With transition-state theory on rev-vdW-DF2//r2SCAN+rVV10 (no better than guessing on published processes), we obtain for the initial uptake of (cyclopentadienyl)tris(dimethylamido)hafnium with no inhibitor on bare Cu(111) versus 4H-SiC(0001), with one OH on each top Si atom (10 Pa precursor partial pressure) (remark: this method missed its lab check on sticking probabilities; first steps on ideal surfaces, not a film's selectivity; this approach missed its lab check on selectivity; uptake on Cu(111) may be too high; uptake on hydroxylated SiC may be too high) a log₁₀ of the uptake selectivity ratio, Cu(111) over hydroxylated SiC, at 150 °C of 1.4, a log₁₀ of the uptake selectivity ratio, Cu(111) over hydroxylated SiC, at 250 °C of 1.4 and a log₁₀ of the uptake selectivity ratio, Cu(111) over hydroxylated SiC, at 350 °C of 1.4.

Calculations on HfCl4 adsorbed on a full inhibitor layer of CF3C2H4SH (bound by CF3C2H4SH → C3H4SF3* + ½ H2; 6.1 per nm²), less one molecule per cell, on clean Cu(111) (1.48 nm² periodic slab model) with rev-vdW-DF2//r2SCAN+rVV10 (remark: not checked against measurements; the reference layer relaxed to a lower form) yield a molecular adsorption energy (negative if bound) of -0.35 eV.

With transition-state theory on optB88-vdW//r2SCAN+rVV10, we obtain for Si3H8 adsorbed on H-terminated Si0.5Ge0.5(100)-(2×1) (one H per dimer atom) (supercell area 1.22 nm², p_gas = 10 Pa) (remark: not checked against measurements; one random arrangement of the alloy) a common logarithm of the fraction of sites occupied by the intact molecule at equilibrium at 250 °C, disregarding reactions of -7.9.

With HSE06-D3(BJ)//r2SCAN+rVV10, we obtain for the reaction HfCl4 → HfCl4 (which only trades Cl with the surface, and is left with no bond to it) on β-Si3N4(0001) (surface coverage per nm²: 6.0 Cl, 6.0 NH) (1.50 nm² periodic slab model) (remark: not checked against measurements; a product has no bond to the surface, and might desorb) a reaction energy from the separated reactants to the adsorbed products of -0.45 eV.

With transition-state theory on optB88-vdW//r2SCAN+rVV10, we obtain for MoCl5 adsorbed on a full inhibitor layer of 3-hexyne (bound by hexyne + H* → C6H11*; 2.7 per nm²) on amorphous WO3 with 4.1 OH per nm² (a model of tungsten's native oxide) (1.46 nm² cell) (remark: not checked against measurements; one patch of a glass that a learned potential made; with estimated vibrations) an Arrhenius E_des for intact molecular desorption at 400 °C of 0.81 eV, a log10 of the rate coefficient for molecular desorption in s⁻¹ at 250 °C of 8.7, a log10 of the rate coefficient for molecular desorption in s⁻¹ at 400 °C of 10.5 and a log10 of the rate coefficient for molecular desorption in s⁻¹ at 550 °C of 11.6.

With HSE06-D3(BJ)//r2SCAN+rVV10, we obtain for the reaction HfCl4 → HfCl3* + Cl* at a full inhibitor layer of butyl(dimethylamino)dimethylsilane (bound by SiMe2(nBu)(NMe2) + H* → SiC6H15* + C2H7N; 2.5 per nm²) on amorphous HfO2 with 6.7 OH per nm² (1.19 nm² cell) (remark: not checked against measurements; one patch of a glass that a learned potential made; the top may be a constrained point on the way into the layer; the top of the way in, as none of the reaction's own was located) a ΔE‡ relative to the separated reactants of 0.54 eV and an increase in TS energy caused by the inhibitor, relative to the uninhibited surface, each at its best site of 2.91 eV.

Calculations on the reaction [C9H17N2]* + Ru(tmm)(CO)3 → [C9H17N2]Ru(tmm)(CO)2* + CO (Ru(tmm)(CO)3 = tricarbonyl(trimethylenemethane)ruthenium) at a full inhibitor layer of 1,3-diisopropylimidazol-2-ylidene (bound by IiPr + H* → C9H17N2*; 0.7 per nm²) on methylated amorphous SiO2 (a model of SiOCH), with 2.8 Si-CH3 and 1.4 OH per nm² (1.45 nm² cell) with r2SCAN+rVV10 (remark: not checked against measurements; a higher saddle may lie on the way; from a constrained structure, not a true saddle; one patch of a glass that a learned potential made; the slab may have a lower form) yield a ΔE‡ relative to the separated reactants of 1.98 eV and an activation energy from the adsorbed state of 2.54 eV.

Calculations on the reaction Ru(EtCp)2 → C14H17Ru* + H* (by C-H scission, on the surface's metal atoms; Ru(EtCp)2 = bis(ethylcyclopentadienyl)ruthenium) at a full inhibitor layer of octylphosphonic acid (bound by OctPO3H2 → PC8H18O3* + ½ H2; 5.0 per nm²), less one molecule per cell, on clean TiN(100) surface (1.78 nm² periodic slab model) with r2SCAN+rVV10 (remark: not checked against measurements; a lower path may exist; from a constrained structure, not a true saddle; its electronic state is in doubt) yield an activation energy from the adsorbed state of 3.68 eV.

With optB88-vdW//r2SCAN+rVV10, we obtain for the reaction Ru(acac)2* + H2 → RuH(acac)* + Hacac on AlN(0001), with NH2 on three in four of the top Al atoms and NH3 on the rest, carrying the product of N-H* + Ru(acac)3 → N-Ru(acac)2* + Hacac (1.00 nm² cell) (remark: not checked against measurements; a lower path may exist; the polar slab has an unscreened field; the precursor's own reaction is doubtful) an activation energy from the adsorbed state of 1.05 eV and a ΔE‡ relative to the separated reactants of 0.92 eV.

With rev-vdW-DF2//r2SCAN+rVV10, we obtain for the reaction Ru(tmm)(CO)3 → RuC6H6O2* + CO* (Ru(tmm)(CO)3 = tricarbonyl(trimethylenemethane)ruthenium) at a full inhibitor layer of aniline (bound by aniline → C6H6N* + ½ H2; 3.9 per nm²) on molybdenum (110) surface with an ordered (2×1) oxygen adlayer in three-fold hollows at half-monolayer coverage (1.82 nm² periodic slab model) (remark: not checked against measurements; a higher saddle may lie on the way; from a constrained structure, not a true saddle; the inhibitors move aside, over an unknown barrier) a ΔE‡ relative to the separated reactants of 2.83 eV, an activation energy from the adsorbed state of 3.20 eV and an increase in TS energy caused by the inhibitor, relative to the uninhibited surface, each at its best site of 3.05 eV.

With transition-state theory on HSE06-D3(BJ)//r2SCAN+rVV10, we obtain for the reaction C4H9O3P* + H* → C4H10 + O3P* at a full inhibitor layer of butylphosphonic acid (bound by BuPO3H2 → PC4H10O3* + H*; 2.8 per nm²) on wurtzite-type CoO(0001) surface with a bridging OH coverage of 5.7 nm⁻² (model of the native oxide of Co) (1.40 nm² periodic slab model) (remark: r2SCAN+rVV10 missed its lab check on layers' densities and losses; a product that is written as adsorbed lies loose; its electronic state is in doubt; other bonds change too) an Arrhenius activation energy for desorption of the gaseous product at 250 °C of 0.43 eV and a 250 °C desorption rate constant of the gaseous product, as log10(k/s⁻¹) of 12.0.

With HSE06-D3(BJ)//r2SCAN+rVV10, we obtain for the reaction Hf(NMe2)4 → Hf(NMe2)3* + NMe2* (Hf(NMe2)4 = tetrakis(dimethylamido)hafnium) at a full inhibitor layer of aniline (bound by aniline + OH* → C6H6N* + H2O; 4.9 per nm²) on hydroxyl-covered wurtzite ZnO(0001) (bridging OH coverage 5.6 nm⁻²) (1.44 nm² periodic slab model) (remark: not checked against measurements; from a constrained structure, not a true saddle; the polar slab has an unscreened field) a ΔE‡ relative to the separated reactants of 7.37 eV, an activation energy from the adsorbed state of 8.08 eV and an increase in TS energy caused by the inhibitor, relative to the uninhibited surface, each at its best site of 10.44 eV.

With optB88-vdW//r2SCAN+rVV10, we obtain for the reaction Ge-H* + aniline → Ge-NHPh* + H2 on 2×1-reconstructed Ge(100) with both atoms of each dimer terminated by one H apiece (1.28 nm² periodic slab model) (remark: not checked against measurements) a reaction energy from the separated reactants to the adsorbed products of -0.24 eV, a reaction energy from the separated reactants to the separated products of -0.16 eV and an E_des of the gaseous product of 0.08 eV.

Calculations on trimethylaluminium adsorbed on a full inhibitor layer of butanethiol (bound by BuSH → C4H9S* + ½ H2; 6.1 per nm²), less one molecule per cell, on bare W(110) (1.48 nm² cell) with r2SCAN+rVV10 (remark: the reference layer relaxed to a lower form) yield a smallest separation between an Al atom of the molecule and an H atom of an inhibitor of 2.41 Å, a height of the precursor Al atom above the topmost heavy atom of the undisturbed layer of 1.7 Å and a net molecular charge in the adsorbed state (Bader partitioning) of 0.01 e.

With rev-vdW-DF2//r2SCAN+rVV10, we obtain for the reaction MoO2Cl2 → MoOCl2* + O* at a full inhibitor layer of butanethiol (bound by BuSH → C4H9S* + ½ H2; 6.5 per nm²), less one molecule per cell, on clean NiAl(110) surface (0.92 nm² periodic slab model) (remark: not checked against measurements; from a constrained structure, not a true saddle; the inhibitors move aside, over an unknown barrier; the reference layer relaxed to a lower form; the top may be a constrained point on the way into the layer) a ΔE‡ relative to the separated reactants of 0.19 eV and an increase in TS energy caused by the inhibitor, relative to the uninhibited surface, each at its best site of 1.83 eV.

Calculations on the reaction MoCl5 → MoCl4* + Cl* on ruthenium (0001) surface with an ordered (2×2) oxygen adlayer in hcp hollows at 1/4 monolayer coverage (1.01 nm² periodic slab model) with RPBE//r2SCAN+rVV10 (remark: not checked against measurements) yield an annealed-surface reaction energy, separated reactants to adsorbed products of -1.59 eV.